Computed values

According to r2SCAN+rVV10, initially unpassivated InP(110) with chlorine adsorbed to an areal density of 12.2 atoms/nm² (1.47 nm² surface cell) (remark: a rebuilt layer, which a real surface needn't reach; from a provisional projection) has a mean Cl-In ICOHP for added chlorine bonded to 2 In of -3.24 eV and a mean Cl-In bond order (ICOBI) for added Cl bonded to 2 In of 0.44. At the DFT-r2SCAN level, oxygen interstitial (O_i) in amorphous In-Ga oxide with In:Ga = 1:2 (-1 charge state, O coordinated by two Ga (1.90, 1.95 Å) and one In (2.28 Å)) (remark: a learned potential made the glass) shows a net Bader charge of that oxygen atom of -1.07 e. According to HSE06 on r2SCAN geometries, an O atom (bonded to 4 Zn; 3.46 Å from the defect) at an O vacancy (charge +2; the missing O was bonded to 4 Zn; nearest metals Zn at 2.0 Å, Zn at 2.1 Å, Zn at 2.2 Å, Zn at 2.8 Å and Zn at 3.3 Å) in amorphous oxide with a metal composition of In:Ga:Zn = 1:1:4 (remark: such values missed their lab check; a learned potential made the glass) has an oxygen-17 quadrupolar coupling C_Q of -2.84 MHz. At the ωB97M-V/SMD//B3LYP-D4 level, the third intermediate in the aqueous cleavage of the Si-O bond of SiF3-OH by OH⁻ (3 further explicit waters, etchant at 1 mol/L, associative path; at this point: adduct) shows a Wiberg bond index of the Si–O bond to the leaving group of 0.31, a central Si atomic charge (IAO) of 1.94 e and a q_IAO(leaving O) of -0.71 e. According to ωB97M(2) with measured sublimation enthalpies, the reaction 3 AlH3(N(CH3)3)(g) + 2 MoOF4(g) → Mo(s) + MoO2F2(g) + 3 AlHF2(g) + 3 N(CH3)3(g) + 3 H2(g) (remark: the same calculation in ωB97M-V missed its lab check) has an enthalpy of reaction at 298 K of -5.73 eV. At the scalar-relativistic LDA level, an isolated pair of neutral Te and Os atoms (lowest electronic state found, head-on collision, by centre-of-mass energy) (remark: not checked against measurements) shows a r_min at 300 eV of 1.005 Å, a r_min at 1000 eV of 0.754 Å and a r_min at 3000 eV of 0.556 Å. According to a collision-limit estimate on PBE0-D3(BJ), the gas-phase reaction As(NMe2)3 → As(NMe2)2 + NMe2 (remark: not checked against measurements) has a log10 of an upper bound on the high-pressure rate constant in s⁻¹ at 200 °C of -4.4, a log10 of an upper bound on the high-pressure rate constant in s⁻¹ at 300 °C of -0.1 and a log10 of an upper bound on the high-pressure rate constant in s⁻¹ at 400 °C of 2.9. At the HSE06 at r2SCAN's lattice level, C on O's site in monoclinic HfO2 (P21/c) (charge +3, at a 3-fold site of O, C1 symmetry, local vibrational mode: the highest of 2) (remark: its lab check passed, but had no case like this) shows a harmonic wavenumber of 1083 cm-1. At the r2SCAN-D4//ωB97X-D3(BJ) level, the gas-phase ion-pair formation e⁻ + ZrMe4 → ZrMe3⁺ + CH3⁻ + e⁻ (remark: not checked against measurements) shows a minimum energy thermochemically required for the reaction at 0 K of 9.40 eV. At the B2GP-PLYP-D3(BJ)//ωB97X-D3(BJ) level, the gas-phase EI fragmentation AsClBr2 + e⁻ → [AsClBr]⁺ + Br + 2e⁻ (remark: not checked against measurements) shows a minimum energy thermochemically required for the reaction at 0 K of 11.01 eV. At the TASK level, a Ge dangling bond (backed by three Ge) near the interface of nitrided GeO2 on Ge(001) (0.9 Å into the Ge from interface 1) (remark: one site in one model; one charge is only metastable; the same calculation in HSE06 failed its lab check on Si and SiC) shows a Fermi energy relative to the Ge VBM at which charge states 0 and -1 are equally stable of -0.08 eV. According to ωB97X-D3(BJ), gaseous HfCp⁺ (singlet, cation of: (cyclopentadienyl)hafnium) (remark: a ground state's spin is unsure) has a shortest centre–ligand Hf–C bond distance of 2.400 Å and a maximum Hf–C distance (central atom to ligand) of 2.446 Å. According to DFT-HSE06, H_i in a-In-Ga-Zn-O (In:Ga:Zn = 5:1:3) (averaged across 6 hydroxyl sites whose O is coordinated to 2 In and 1 Zn) (remark: a learned potential made the glass; not checked against measurements) has a lowest single-hop barrier, charge +1, proton hopping to another O of 0.92 eV. According to HSE06 on r2SCAN geometries, an O atom (bonded to 1 Ga and 2 Zn; 3.51 Å from the defect) at an O vacancy holding one H (charge +1; as H on metal; the missing O was bonded to 1 Ga and 2 Zn; nearest metals Ga at 1.8 Å, Zn at 2.1 Å, Zn at 2.8 Å, In at 3.1 Å and Ga at 3.7 Å) in a-InGaZnO4 at a low density of 4.75 g/cm³ (remark: such values missed their lab check; a learned potential made the glass) has an oxygen-17 quadrupolar coupling C_Q of 4.74 MHz. According to rev-vdW-DF2//r2SCAN+rVV10, the reaction Mo(PhEt)2 → C16H19Mo* + H* (by C-H scission; Mo(PhEt)2 = bis(ethylbenzene)molybdenum) on clean Pt(111) surface (1.07 nm² supercell) (remark: r2SCAN+rVV10 missed its lab check on barriers; a structure isn't fully relaxed; crowded by its periodic images; its electronic state is in doubt) has a TS energy relative to separated reactants of -1.79 eV. At the DFT-HSE06 level, Al on Ru's site in a stack of amorphous SiO2 between Ru(0001) electrodes with 1.1 more O per nm² (in the electrode's outer plane at interface 1, at a site bonded to 1 O + 9 Ru, 10.5×10¹³ per cm²) (remark: one site in one model; run without spin; a hybrid's energy for a metal is a doubtful reference; not checked against measurements) shows a formation energy at the electrode's Fermi level, against fcc Al and hcp Ru of -1.95 eV. According to HSE06//r2SCAN+rVV10, the removal of one surface atom as H2O(g) on bixbyite-type In2O3(111) with 6.8 HF per nm² adsorbed on the clean surface (1.78 nm² surface cell) (remark: not checked against measurements; a rebuilt layer, which a real surface needn't reach; an upper bound) has a minimum removal energy over the sites sampled, any ligands coming from the surface of 0.77 eV. According to PBE0-D3(BJ), the gas-phase reaction ZnBr2 + HF → ZnFBr + HBr (remark: not checked against measurements) has a reaction enthalpy ΔHr at T = 298 K of 79.8 kJ/mol and a ΔrS(298 K, 1 bar) of 11 J/(mol K). According to RPBE at r2SCAN's lattice, a vacancy of O next to interstitial H in HfSiO4 (I41/amd) (charge -3, C1 symmetry, local vibrational mode: the 2nd highest of 2) has a harmonic wavenumber of 1309 cm-1. At the LAK on r2SCAN geometries level, an O vacancy (charge +1; the missing O was bonded to 2 In and 2 Zn; nearest metals In at 2.0 Å, Zn at 2.0 Å, In at 2.5 Å, Zn at 2.7 Å and Zn at 3.1 Å) in amorphous oxide with a metal composition of In:Ga:Zn = 5:1:6 (remark: not checked against measurements; a learned potential made the glass; it may ionize in a larger cell; this form is never the stable one in HSE06) shows an In, Ga and H hyperfine-induced ESR width (SD of the full spectrum about its centre) of 306.5 mT, an overall ESR hyperfine broadening from In, Ga and H nuclei (standard deviation σ, single dominant nucleus excluded) of 56.7 mT and a spin participation number divided by the number of atoms in the cell (N ≈ 160) of 0.076. At the r2SCAN with HSE06 band edges + a hydrogenic model with r2SCAN's band mass level, the Al_Si defect in ordered Ge0.25Si0.75 (No. 115) (ordered alloy, Wyckoff 2g, site coordination 2 Si + 2 Ge, d_avg = 2.38 Å) (remark: this method missed its lab check) shows an acceptor ionization energy (-/0) of 0.03 eV and a (-/0) thermodynamic transition level below the conduction band edge of 0.90 eV. At the DFT (LDA) level, an antiparallel bilayer of BN in Ab Cb stacking (stacking listed bottom to top, anions in uppercase) (remark: not checked against measurements) shows a vacuum-aligned VBM (upper-side vacuum) of -6.114 eV and a conduction band minimum relative to the top vacuum level of -2.142 eV. According to ωB97M-V//ωB97X-D3(BJ), the dissociative attachment process e + MoBr(CO) → Br + Mo(CO)⁻ in the gas phase (remark: not checked against measurements; a ground state's spin is unsure; spin-contaminated) has a minimum energy thermochemically required for the reaction at 0 K of 3.36 eV. At the ωB97M-V/SMD//B3LYP-D4 level, HO2⁻ oxidation of the germanium–hydrogen bond of GeH(GeH3)2-H, a cluster representing germanium, in aqueous medium (no further explicit waters, etchant at 1 mol/L, one-step oxidation) (remark: this method missed its lab check; the change with temperature is unreliable; B3LYP-D4 and ωB97M-V disagree, so the saddle may be misplaced; probably too high, as this functional overestimates saddles with a long O-O bond; with so few waters the separated reactants lie too high, so the etchant seems too reactive; ωB97M-V's barriers for Ge and SiGe are far above those from measured etch rates) shows a ΔG‡ at 80 °C (maximum rise in G from the reactants or any prior minimum) of 119.6 kJ/mol and a log10 of the pseudo-first-order Eyring rate constant per bond in s⁻¹ at 80 °C and 1 mol/L etchant of -4.8. At the RPBE at r2SCAN's lattice level, the H_i defect in zinc-blende aluminium arsenide (No. 216) (Cs configuration, almost trigonal C3v, q = +1) shows a length of the H–As bond at the defect center in a supercell of 64 lattice sites with single-k-point sampling of 1.569 Å. At the ωB97M-V with measured sublimation enthalpies and rev-vdW-DF2's formation energy of the solid level, the reaction TiCpCl3(g) + 3 Al(CH3)3(g) + 9/2 H2(g) → TiAl(s) + AlCp(g) + AlCl3(g) + 9 CH4(g) (remark: this method missed its lab check) shows an enthalpy of reaction at 298 K of -4.44 eV. According to DFT (LDA), zinc- and titanium-codoped wurtzite Al0.67Sc0.33N, with 8.33% and 8.33% of cation sites occupied, respectively (zero stress, one Al24Sc16Ti4Zn4N48 special quasirandom structure (SQS), single-domain) (remark: not checked against measurements; functionals disagree widely) has a piezoelectric tensor element e33 of 4.17 C m⁻². At the RPBE//rev-vdW-DF2 level, an adlayer of atomic Al on Ir(211) (1.09 nm² cell) (remark: not checked against measurements) shows a mean energy of formation per adsorbate from Al(s) at 16.4 per nm² of -0.96 eV. At the LAK with a full core hole on r2SCAN geometries level, an O atom (neighbours Zn at 1.92 Å (which has 4 O), Zn at 2.08 Å (4 O), In at 2.17 Å (6 O), In at 2.24 Å (5 O); 1.94 Å from the defect) at an O vacancy (charge +2; the missing O was bonded to 2 In and 1 Zn; nearest metals Zn at 2.0 Å, In at 2.3 Å, In at 2.6 Å, Ga at 3.2 Å and Zn at 3.3 Å) in amorphous oxide with a metal composition of In:Ga:Zn = 3:1:2 (1 eV line broadening, absolute energy scale set by the measured peak of ZnO) (remark: not checked against measurements; a learned potential made the glass) shows a X-ray absorption cross-section σ at O K-edge peak 1 of 3 of 1.04 Mb, an O K-edge XAS intensity at the top of peak 2 of 3 (as a cross section) of 0.66 Mb and a peak absorption cross section σ_peak at the oxygen K edge (3rd peak out of 3) of 0.39 Mb. According to rev-vdW-DF2, solid As4O6 (SMILES O1[As]2O[As]3O[As]1O[As](O2)O3) (molecular crystal, space group Fd-3m, 2 formula units per primitive cell) (remark: this method missed its lab check on differences between like compounds; probably too high, as the crystal has no thermal expansion or disorder) has a ΔS_subl (T = 298 K, P = 1 bar) of 192 J/(mol K). According to HSE06//r2SCAN+rVV10, the removal of one surface atom as H2O(g) on (101) surface of anatase TiO2, initially clean, following adsorption of 3.4 HCl nm⁻² (1.16 nm² surface cell) (remark: not checked against measurements; an upper bound) has a minimum removal energy over the sites sampled, any ligands coming from the surface of 1.25 eV. According to RPBE//rev-vdW-DF2, an adlayer of atomic C on Si-terminated tetragonal WSi2(112) (1.24 nm² cell) (remark: not checked against measurements; the surface itself rearranges) has a mean reaction energy per adsorbate for forming the adlayer from CH4(g) and H2(g), at 2.4 nm⁻² of 2.46 eV, a mean reaction energy per adsorbate for forming the adlayer from CH4(g) and H2(g), at 8.0 nm⁻² of 2.51 eV, a mean reaction energy per adsorbate for forming the adlayer from CH4(g) and H2(g), at 8.8 nm⁻² of 2.56 eV and a mean reaction energy per adsorbate for forming the adlayer from CH4(g) and H2(g), at 9.6 nm⁻² of 2.78 eV.